DFT results

[DFT (r2SCAN)] SnMg3Se2Te2 [R3m, #160], -1.2% biaxial strain parallel to (11-20): hole effective mass (harmonic mean over directions) = 0.486 m₀, E_strain = 2.401 meV atom⁻¹, average in-plane stress (σ_xx + σ_yy)/2 (tensile > 0) = -1.286 GPa
[MACE-MPA-0 (machine-learned potential)] PdPtGeSi [P4mm, #99]: K_0 = 146 GPa
[DFT (r2SCAN)] Ga3In5As5Sb3 [R3m, #160]: formation enthalpy = -0.3 eV/atom
[DFT-LDA] Al6MnCa [P4/mmm, #123]: K_0 = 76 GPa
[EAM (force field)] Fe3Pt2Ni5 [P3m1] (remark: without LO-TO splitting): highest-frequency Γ mode without LO–TO splitting = 298 cm-1
[hybrid DFT (HSE06)] ScCuSeTe [R3m, #160]: formation enthalpy = -1.0 eV/atom
[DFT (r2SCAN)] Cu8PtMn2 [C2/m, #12] (remark: not the ground state): magnetic moment per atom = 0.8 μB per atom
[PBEsol+DMFT] V2CuO6 [P-1, #2], -1.6% biaxial strain parallel to (001): largest screened d-shell local moment in the paramagnetic phase = 0.805 Bohr magnetons, largest instantaneous d-shell magnetic moment = 0.934 Bohr magnetons
[hybrid DFT (HSE06)] BiO2 [C2/c], +3% biaxial strain in the (001) plane: calculated direct band gap = 2.034 eV [lab value: unstrained BiO2 (monoclinic, C2/c): optical gap 2.0 eV (powder, UV-Vis diffuse reflectance)]
[DFT (PBEsol)] Ni2Ir6Ta [C2/m, #12]: atomic volume = 14 Å3/atom
[SevenNet-l3i5 (machine-learned potential)] In3BN2As2 [Cm]: K_0 = 81 GPa
[HSE06@PBE] Sb2S3, sheet, -1.6% uniaxial strain along a shortest lattice vector: calculated bandgap energy = 2.1 eV
[DFT (PBEsol)] Fe2TaB [Cmcm, #63]: density of electronic states g(E) within roughly 0.4 eV on either side of the Fermi level = 0.719 states/eV per atom, near-E_F spin polarization = -16.98 %, Voigt–Reuss–Hill shear modulus = 156.1 GPa, Hill Young's modulus E_H = 392.1 GPa, Γ-point frequency of the computational cell's topmost phonon branch = 623.9 cm-1, largest atomic spin magnetic moment = 1.292 Bohr magnetons
[SevenNet-l3i5 (machine-learned potential)] ScAgOSe [P4/nmm] (remark: without LO-TO splitting): highest-frequency Γ mode without LO–TO splitting = 475 cm-1
[TPSS] Ge3Sb2Se2Te4 [R3m]: density of electronic states g(E) within roughly 0.4 eV on either side of the Fermi level = 0.218 states/eV per atom
[DFT (PBEsol)] zinc-blende BeS, -0.75% biaxial strain parallel to (111): hole effective mass (harmonic mean over directions) = 0.457 m₀, E_strain = 1.209 meV atom⁻¹, average in-plane stress (σ_xx + σ_yy)/2 (tensile > 0) = -1.787 GPa